Si-Ge bond rupture by the HF2⁻ anion in aqueous media for the native-oxide-capped SiGe cluster model Si(OSiH3)3-GeH3, 3 extra explicit H2O, [etchant] = 1 M, associative pathway by PBE0-D3(BJ)/SMD//B3LYP-D4 (remark: this method missed its lab check; B3LYP-D4 and ωB97M-V disagree, so the saddle may be misplaced; ωB97M-V's barriers for Ge and SiGe are far above those from measured etch rates) -> Gibbs energy barrier at 25 °C (largest rise from the reactants or any minimum reached first) 67.0 kJ/mol, log10 of the Eyring rate per bond in s⁻¹ (25 °C, 1 mol/L of etchant) 1.0
Ge–Ge bond cleavage by water in the Ge cluster model Ge(OH)3-GeH3 in the aqueous phase, microsolvated by 3 additional waters, in pure water, direct adduct-free channel, not the lowest channel located by PBE0-D3(BJ)/SMD//B3LYP-D4 (remark: this method missed its lab check; ωB97M-V's barriers for Ge and SiGe are far above those from measured etch rates) -> Gibbs energy barrier at 25 °C (largest rise from the reactants or any minimum reached first) 148.8 kJ/mol
Si-H bond cleavage in Si(SiH3)F2-H (Si cluster model) by aqueous HF, 3 extra explicit H2O, [etchant] = 1 M, associative pathway by LC-ωPBE-D3(BJ)/SMD//B3LYP-D4 (remark: this method missed its lab check) -> Gibbs energy barrier at 25 °C (largest rise from the reactants or any minimum reached first) 56.3 kJ/mol, log10 of the Eyring rate per bond in s⁻¹ (25 °C, 1 mol/L of etchant) 2.9
Ge–Si oxidation reaction between HO2⁻ and the GeH(SiH3)F–SiH3 molecular cluster model of SiGe in aqueous solution, 3 extra explicit H2O, [etchant] = 1 M, multistep oxidation pathway by r2SCAN-D4/SMD//B3LYP-D4 (remark: this method missed its lab check; ωB97M-V's barriers for Ge and SiGe are far above those from measured etch rates) -> Gibbs energy barrier at 25 °C (largest rise from the reactants or any minimum reached first, even off the path) 39.0 kJ/mol, log10 of the Eyring rate per bond in s⁻¹ (25 °C, 1 mol/L of etchant) 6.0
Si-C cleavage by H3PO4(aq) in Si(OH)3-CH2SiH3 (cluster model for SiC or SiCO), with 3 extra explicit water molecules and 1 M etchant, via a direct route with no adduct, other than the lowest route identified by r2SCAN-D4/SMD//B3LYP-D4 (remark: this method missed its lab check) -> Gibbs energy barrier at 25 °C (largest rise from the reactants or any minimum reached first) 137.6 kJ/mol
the aqueous oxidation of the Si-Ge bond of SiH2(OH)-Ge(SiH3)3 (a cluster model of SiGe) by H2O2, 3 further explicit waters, etchant at 1 mol/L, an alternative to the lowest path found, multistep oxidation by ωB97M-V/SMD//B3LYP-D4 (remark: this method missed its lab check; ωB97M-V's barriers for Ge and SiGe are far above those from measured etch rates) -> Gibbs energy barrier at 25 °C (largest rise from the reactants or any minimum reached first) 93.6 kJ/mol
the aqueous cleavage of the Si-O bond of Si(OSiH3)2(CH3)-OSiH3 (a cluster model of a low-k organosilicate) by water (helped by HF), 3 further explicit waters, etchant at 1 mol/L, direct path with no adduct by r2SCAN-D4/SMD//B3LYP-D4 (remark: this method missed its lab check) -> Gibbs energy barrier at 25 °C (largest rise from the reactants or any minimum reached first) 93.8 kJ/mol, log10 of the Eyring rate per bond in s⁻¹ (25 °C, 1 mol/L of etchant) -3.6
the aqueous cleavage of the Si-O bond of Si(OH)3-OSiH3 (a cluster model of SiO2) by acid hydrolysis with H3O⁺, no further explicit waters, etchant at 1 mol/L, associative path by PBE0-D3(BJ)/SMD//B3LYP-D4 (remark: this method missed its lab check; with so few waters the separated reactants lie too high, so the etchant seems too reactive) -> Gibbs energy barrier at 25 °C (largest rise from the reactants or any minimum reached first) 81.4 kJ/mol, log10 of the Eyring rate per bond in s⁻¹ (25 °C, 1 mol/L of etchant) -1.5
wet-etch step in which aqueous H2O2 breaks the Zr-O bond of the ZrO2 cluster model Zr(OH)2F-OZr(OH)3 while keeping its own O-O bond, +3 explicit H₂O, c(etchant) = 1 mol/L, metal first coordinates the entering group, alternative to the most favorable path found by ωB97M-V/SMD//B3LYP-D4 (remark: this method missed its lab check; rough, as a constrained structure stands in for a saddle; the metal has fewer neighbors than in many solids, so may react far more easily than its film; the metal may hold too few waters; ωB97M-V's barriers on metals are below measured ones; forms with a further bridge, which can be much lower, were left out) -> Gibbs energy barrier at 25 °C (largest rise from the reactants or any minimum reached first) 102.3 kJ/mol
scission of the Si-N bond of Si(NH2)2(OH)-NH2 (a Si3N4 model cluster) by HF2⁻ in aqueous solution, 3 extra explicit H2O, [etchant] = 1 M, associative pathway by DLPNO-CCSD(T)/CBS//B3LYP-D4 plus ωB97M-V/SMD solvation (remark: this method missed its lab check; ωB97M-V's Si-N barriers are far below those from measured etch rates) -> Gibbs energy barrier at 25 °C (largest rise from the reactants or any minimum reached first) 40.4 kJ/mol, log10 of the Eyring rate per bond in s⁻¹ (25 °C, 1 mol/L of etchant) 5.7
aqueous Ge-Si scission with HF as the etching species (Ge(SiH3)(OH)2-SiH3 cluster for SiGe), 3 extra explicit H2O, [etchant] = 1 M, associative pathway by DLPNO-CCSD(T)/CBS//B3LYP-D4 plus ωB97M-V/SMD solvation (remark: this method missed its lab check; ωB97M-V's barriers for Ge and SiGe are far above those from measured etch rates) -> Gibbs energy barrier at 25 °C (largest rise from the reactants or any minimum reached first) 163.9 kJ/mol, log10 of the Eyring rate per bond in s⁻¹ (25 °C, 1 mol/L of etchant) -15.9
F⁻ attack on the germanium model cluster GeH2(OH)-GeH3 with Ge–Ge bond rupture in aqueous solution, 3 extra explicit H2O, [etchant] = 1 M, associative pathway by ωB97M-V/C-PCM//B3LYP-D4 (remark: this method missed its lab check; ωB97M-V's barriers for Ge and SiGe are far above those from measured etch rates) -> Gibbs energy barrier at 25 °C (largest rise from the reactants or any minimum reached first) 106.1 kJ/mol, log10 of the Eyring rate per bond in s⁻¹ (25 °C, 1 mol/L of etchant) -5.8